First-principles data

Q: What does r2SCAN give for BaVNiP2 [I-4m2, #119]?
A: The density of electronic states g(E) within roughly 0.2 eV on either side of the Fermi level is 0.339 states/eV per atom, the spin polarization near the Fermi level is 54.12 % and the largest atomic spin magnetic moment is 1.267 μ_B.